wurtzite Al0.67Sc0.33N co-doped with Ca (4.17% of cation sites) and Hf (4.17% of cation sites), stress-free, one quasi-random Al28Sc16Hf2Ca2N48 cell, single domain; r2SCAN meta-GGA (remark: not checked against measurements); piezoelectric stress constant e33 2.47 C m⁻²; piezoelectric stress constant e31 -0.68 C m⁻²; piezoelectric stress constant e15 -0.25 C m⁻²; e31,eff of a substrate-clamped thin film -2.34 C m⁻²